Calculated properties

HSE run on SnS [P212121], (001) surface, 8.3 Å film finished: calculated band gap = 1.8 eV [measured: bulk SnS (orthorhombic distorted rocksalt): band gap = 1.1 eV]
rVV10 run on PbCdBr2I2 [C2/m] (remark: without LO-TO splitting) finished: highest optical phonon frequency at Γ = 129 1/cm
LDA run on SnSi13 [Imm2], Ga substitutional on Si (Ga_Si) (site 1 of 7), 1 in 26 (remark: doubtful: it includes the strain energy of another functional's geometry) finished: ΔE_sub = 0.6 eV
rev-vdW-DF2 run on WNb [Amm2] (remark: doubtful) finished: DOS near EF (about ±0.2 eV) = 0.673 states/eV per atom